DFT results

[MS1] post-perovskite MgGeO3 (space group Cmcm), substitutional Fe on the Ge site, doped with 25% iron: total spin moment per cell = 2 μB, largest on-site spin moment = 1.703 μB
[PBEsol] Co5CuAl6 (space group Cmmm), substitutional Mn on the Co site (site 3 of 3), doped with 10% manganese (remark: doubtful): total spin moment per cell = 0.733 μB
[HSE06] NiSiO3 (space group C2/c), neutral vacancy on the Ni sublattice (4-fold site), 40 atoms per supercell (remark: doubtful: two programs disagree under PBEsol): total spin moment per cell = 16 μB
[WC] Mg3ZnO4 (space group C2/m), Li substituting for Mg (site 3 of 3), 1 in 12: total spin moment per cell = 0.988 μB, largest on-site spin moment = 0.171 μB
[r2SCAN] CsNaHgS2 (space group C2/m), neutral vacancy on the Na sublattice, 30 atoms per supercell: total spin moment per cell = 1 μB, largest on-site spin moment = 0.143 μB
[LDA] MnZn3Te4 (space group P-42m), substitutional Ga on the Zn site (site 2 of 2), 1/12 substitution (remark: doubtful: the moment doesn't fit the electron count, so bands are partly filled on this k-mesh): total spin moment per cell = 0.556 μB, largest on-site spin moment = 4.523 μB
[r2SCAN] VPd3 (space group Pm-3m), Co substituting for Pd, 1 in 24: total spin moment per cell = 14.46 μB
[mBEEF] hexagonal perovskite Ba5Ta4O15, substitutional In on the Ta site (3-fold site), 1/4 substitution: total spin moment per cell = 2.002 μB, largest on-site spin moment = 0.581 μB
[r2SCAN] Fr2MgS2 (space group Ibam), neutral Fr vacancy, 30-atom cell: total spin moment per cell = 1 μB, largest on-site spin moment = 0.112 μB
[r2SCAN] Ga2AlAsSe3 (space group Cm), substitutional Hg on the Al site, 1/6 substitution (remark: doubtful): total spin moment per cell = 0.000 μB
[PBEsol] BaTi5O11 (space group P21/c), neutral vacancy on the Ba sublattice, 68 atoms per supercell (remark: doubtful): total spin moment per cell = 1.984 μB
[r2SCAN] wurtzite ZnS (space group P63mc), substitutional Pt on the Zn site, 1/18 substitution: total spin moment per cell = 2 μB, largest on-site spin moment = 0.900 μB
[r2SCAN] BiAs2S4 (space group P1), substitutional Ge on the Bi site (site 1 of 2), 1/4 substitution: total spin moment per cell = 1 μB, largest on-site spin moment = 0.175 μB
[r2SCAN] BaIn2S2Se2 (space group Cccm), neutral antisite Ba on the In sublattice, 28 atoms per supercell: total spin moment per cell = 1 μB, largest on-site spin moment = 0.180 μB
[PBEsol] ZnBi2MnO6 (space group R3), neutral vacancy on the Bi sublattice (site 2 of 2), 30 atoms per supercell: total spin moment per cell = 6 μB, largest on-site spin moment = 2.191 μB
[r2SCAN] Cr3GaHfSe8 (space group R3m), neutral vacancy on the Se sublattice (next to 2 Cr and 1 Hf), 26 atoms per supercell (remark: doubtful: the moment doesn't fit the electron count, so bands are partly filled on this k-mesh): total spin moment per cell = 19.49 μB, largest on-site spin moment = 3.446 μB
[PBEsol+SOC] K4BaU3O12 (space group Im-3m), Pu substituting for U, 1 in 6 (remark: doubtful: the moment doesn't fit the electron count, so bands are partly filled on this k-mesh): total spin moment per cell = 1.547 μB, largest on-site spin moment = 1.830 μB, max. abs. orbital moment on a single atom = 0.066 μB
[PBEsol] Ba2V3O9 (space group P21), substitutional K on the Ba site (10-fold site), 1/4 substitution: total spin moment per cell = 1 μB, largest on-site spin moment = 0.380 μB
[r2SCAN] chalcopyrite ZnGeAs2, substitutional Ta on the Ge site, doped with 10% tantalum: total spin moment per cell = 1 μB, largest on-site spin moment = 0.523 μB
[CAM-B3LYP] α-PbO2 (space group Pbcn), substitutional Zn on the Pb site, 1/8 substitution (remark: doubtful: the moment doesn't fit the electron count, so bands are partly filled on this k-mesh): total spin moment per cell = 2.25 μB, largest on-site spin moment = 0.510 μB
[HSE06] ordered AlP0.25As0.25Sb0.5 (space group R3m), neutral antisite Al on the Sb sublattice (site 2 of 2), 32 atoms per supercell (remark: doubtful): total spin moment per cell = 0.500 μB, largest on-site spin moment = 0.049 μB
[r2SCAN] Hg2NiTeO6 (space group R-3), substitutional Al on the Hg site, 1/8 substitution (remark: not the ground state; doubtful: the moment doesn't fit the electron count, so bands are partly filled on this k-mesh): total spin moment per cell = 7.79 μB, largest on-site spin moment = 1.679 μB
[rVV10] ordered In7.5Ga4.5Te6Se5As (space group Cm), distant dopant pair (remark: doubtful): total spin moment per cell = 0.411 μB, largest on-site spin moment = 0.038 μB
[optB88-vdW] Pb5SnSe3Te3 (space group Cm), neutral Sn-on-Te antisite (site 1 of 3), 36-atom cell (remark: doubtful: the moment doesn't fit the electron count, so bands are partly filled on this k-mesh): total spin moment per cell = 0.545 μB, largest on-site spin moment = 0.118 μB
[PBEsol+D3] Bi2SiO5 (space group Cmc21), substitutional Ga on the Si site, 1/4 substitution: total spin moment per cell = 1 μB, largest on-site spin moment = 0.189 μB
[PBEsol] Zr2CoPt3Si4 (space group P-4m2), neutral vacancy on the Zr sublattice, 40 atoms per supercell (remark: doubtful): total spin moment per cell = 0.000 μB
[r2SCAN+rVV10] CaNiN (space group P42/mmc), Cu substituting for Ni, 1 in 8 (remark: doubtful): total spin moment per cell = 3.263 μB
[HSE06] Ti4NbC3N2 (space group R-3m), substitutional Cr on the Ti site (site 1 of 2), 1/16 substitution: total spin moment per cell = 2.402 μB, largest on-site spin moment = 2.469 μB
[WC] NaBa4B3N6 (space group Im-3m), neutral native N interstitial, 28 atoms per supercell: total spin moment per cell = 1 μB, largest on-site spin moment = 0.381 μB
[OFR2] SnGe8Si3 (space group P3m1), substitutional P on the Ge site (site 1 of 8), 1/32 substitution (remark: doubtful: the moment doesn't fit the electron count, so bands are partly filled on this k-mesh): total spin moment per cell = 0.543 μB, largest on-site spin moment = 0.031 μB
[PBEsol+SOC] PtNiC6N6 (space group Fm-3m), neutral antisite C on the N sublattice, 28 atoms per supercell: total spin moment per cell = 3 μB, largest on-site spin moment = 1.572 μB, max. abs. orbital moment on a single atom = 0.114 μB
[r2SCAN] AuInCr4S8 (space group F-43m), neutral vacancy on the S sublattice (next to 3 Cr and 1 In), 28 atoms per supercell: total spin moment per cell = 24 μB, largest on-site spin moment = 2.972 μB